DFT results

Task: estimate the rev-vdW-DF2 result for the reaction Rh(C2H4)2* → Rh(C2H4)* + C2H4* on Rh(100).
Answer: stretched Rh-C bond length in the TS geometry (bond breaking) 3.14 Å, magnitude of the TS imaginary frequency with the slab atoms held fixed 88 cm⁻¹, net QTAIM charge on the adsorbate in the transition state -0.07 e and ZPVE correction to the forward barrier height -0.01 eV